First-principles data

formula, space group, system, theory, remark, E_form [eV atom⁻¹]
Al2Ga2N3P, "Cm, No. 8", -, LDA, doubtful: it includes the strain energy of another functional's geometry, -0.8
Ga2NiMg6, "P-62m, No. 189", -, HSE06, -, -0.2
PbInScBr6, "P312, No. 149", -, WC, -, -1.5
Ag2SbOF5, "Imm2, No. 44", -, AM05, -, -1.4
Mg2Cd2ZnS5, P1, P1 order with 60% unlike pairs, PET-OMAD-S+D3(BJ) (machine-learned potential), -, -1.0
PdAg3PtNb, "P1, No. 1", -, SevenNet-0 (machine-learned potential), -, -0.1
Al4Co2AgRu, "I4/mmm, No. 139", -, HSE06, -, -0.4
TiCoNiAl, P4222, -, PET-OMat-S (machine-learned potential), -, -0.5